PBEsol+SOC gives O substituting for N in rock-salt InN in Fm-3m (25% O) an electronic density of states near the Fermi level (within about 0.4 eV) of 0.151 states/eV per atom.
PBEsol predicts that a Si_N center in orthorhombic GaAlNP in Pmm2 (12.5% Si-doped) (remark: doubtful: the average over energy may be far from the value at the Fermi level itself, and can even change the other way) has an electronic density of states near the Fermi level (within about 0.4 eV) of 0.113 states/eV per atom.
PBE predicts that a Bᵢ⁰ center in hexagonal ScZnSi in P6̄m2 (simulation box of 36 atoms) has an electronic density of states near the Fermi level (within about 0.4 eV) of 0.455 states/eV per atom.
LAK gives a Sb_Si center in orthorhombic TiTaSi₂ in Immm (1-in-16 replacement) an electronic density of states near the Fermi level (within about 0.4 eV) of 0.433 states/eV per atom.
PBE predicts that an Oᵢ⁰ center in hexagonal Zr₃O in P6₃22 (simulation box of 24 atoms) has an electronic density of states near the Fermi level (within about 0.4 eV) of 0.610 states/eV per atom.
r2SCAN predicts that monoclinic NiTi in P2₁/m (ε_biaxial = -1.5%, strain plane (010)) has an electronic density of states near the Fermi level (within about 0.4 eV) of 0.725 states/eV per atom.
rev-vdW-DF2 gives a V_Si⁰ center in tetragonal ZrCuSiAs in P4/nmm (simulation box of 32 atoms) an electronic density of states near the Fermi level (within about 0.4 eV) of 0.216 states/eV per atom.
PBEsol gives orthorhombic Rh₂Co₂NiPtAl₆ in Imm2 an electronic density of states near the Fermi level (within about 0.4 eV) of 0.488 states/eV per atom, a spin polarisation near the Fermi level of 3.46 %, a maximum spin magnetic moment on a single atom of 0.640 μB and an enthalpy of mixing ΔH_mix from the Immm end members RhCoNiAl₃ and RhCoPtAl₃ of 7.264 meV atom⁻¹.
WC gives a Bᵢ⁰ center in rhombohedral ZrTi₄N₅ in R3̄m (simulation box of 40 atoms) an electronic density of states near the Fermi level (within about 0.4 eV) of 0.379 states/eV per atom.
PBE predicts that Ir7Pt in P-1 has an electronic density of states near the Fermi level (within about 0.4 eV) of 1.078 states/eV per atom.
LDA (VWN) gives a Cd_Zn center in L12 NbZn₃ (1-in-24 replacement) an electronic density of states near the Fermi level (within about 0.4 eV) of 0.361 states/eV per atom.
r2SCAN gives an In_Ag⁰ center in cubic Li₂AgIn in F4̄3m (simulation box of 32 atoms) an electronic density of states near the Fermi level (within about 0.4 eV) of 0.308 states/eV per atom.
PBEsol predicts that orthorhombic Ti₂TaNbO₈ in Immm (remark: doubtful) has an electronic density of states near the Fermi level (within about 0.4 eV) of 0.475 states/eV per atom and a spin polarisation near the Fermi level of 23.46 %.
PBEsol gives hexagonal Ca₂Y₂CAs₂ in P6̄m2 (remark: doubtful: the average over energy may be far from the value at the Fermi level itself, and can even change the other way) an electronic density of states near the Fermi level (within about 0.4 eV) of 0.181 states/eV per atom.
PBE+D3(BJ) predicts that tetragonal K₂Mg₅Sn₃ in I4/mmm has an electronic density of states near the Fermi level (within about 0.4 eV) of 0.255 states/eV per atom.
r2SCAN predicts that tetragonal HfAl in P4/mmm has an electronic density of states near the Fermi level (within about 0.4 eV) of 0.651 states/eV per atom.
LDA predicts that a Ti_Li⁰ center in trigonal LiTi₃S₆ in P3̄m1 (simulation box of 40 atoms) has an electronic density of states near the Fermi level (within about 0.4 eV) of 0.476 states/eV per atom.
TPSS predicts that a Ta_Nb center in orthorhombic TiNbGe₄ in F222 (25% Ta-doped) has an electronic density of states near the Fermi level (within about 0.4 eV) of 0.364 states/eV per atom.
PBE predicts that monoclinic BaSrAlGa₇ in Cm has an electronic density of states near the Fermi level (within about 0.4 eV) of 0.279 states/eV per atom and an enthalpy of mixing ΔH_mix from the C2/m end members BaSrGa₈ and BaSrAl₈ of -4.791 meV atom⁻¹.
r2SCAN predicts that a V_Pt⁰ center in B19 TiPt (simulation box of 32 atoms) has an electronic density of states near the Fermi level (within about 0.4 eV) of 0.898 states/eV per atom.
PBE+D3(BJ) gives monoclinic Al₃B₅As₈ in Cm an electronic density of states near the Fermi level (within about 0.4 eV) of 0.090 states/eV per atom.
rVV10 predicts that a Nᵢ⁰ center in cubic Au in Fm3̄m (simulation box of 27 atoms) (remark: doubtful) has an electronic density of states near the Fermi level (within about 0.4 eV) of 0.325 states/eV per atom.
LDA predicts that a Si_P center (site 2 of 3) in monoclinic Nb₄AsP₃ in Cm (+1% biaxial strain in the (001) plane ({101} in the parent tetragonal cell), 1/9 doping) (remark: doubtful) has an electronic density of states near the Fermi level (within about 0.4 eV) of 0.327 states/eV per atom.
PBE gives a Bᵢ⁰ center in fcc Ti (simulation box of 27 atoms) an electronic density of states near the Fermi level (within about 0.4 eV) of 1.548 states/eV per atom.
r2SCAN predicts that Se substituting for N in InAlNSb in R3m (25% Se) has an electronic density of states near the Fermi level (within about 0.4 eV) of 0.176 states/eV per atom.
PBEsol predicts that a Pb_Al center (next to 6 Al, 1 Cu and 4 Pt) in trigonal PtCuAl₃ in P3̄m1 (1-in-18 replacement) has an electronic density of states near the Fermi level (within about 0.4 eV) of 0.231 states/eV per atom.
PBEsol predicts that a V_Ni⁰ center in rhombohedral CoNiSi₄ in R3̄m (simulation box of 24 atoms) has an electronic density of states near the Fermi level (within about 0.4 eV) of 0.262 states/eV per atom.
PBEsol predicts that a neutral C vacancy (next to 2 Nb and 4 Ta) in TaNb2C3 in I4/mmm (30-atom cell) has an electronic density of states near the Fermi level (within about 0.4 eV) of 0.381 states/eV per atom.
r2SCAN+D3(BJ) gives As substituting for S (site 5 of 6) in WTiMoS6 in P3m1 (16.7% As) an electronic density of states near the Fermi level (within about 0.4 eV) of 0.474 states/eV per atom.
r2SCAN predicts that monoclinic HfZrTi₂Si₈ in Cm has an electronic density of states near the Fermi level (within about 0.4 eV) of 0.256 states/eV per atom.
PBEsol predicts that a V_Ti⁰ center (next to 8 Al and 4 Co) in tetragonal Ti₂Co₃Al₃ in P4̄m2 (simulation box of 32 atoms) has an electronic density of states near the Fermi level (within about 0.4 eV) of 0.924 states/eV per atom.
LDA gives rhombohedral SnSiGe₂ in R3m an electronic density of states near the Fermi level (within about 0.4 eV) of 0.089 states/eV per atom.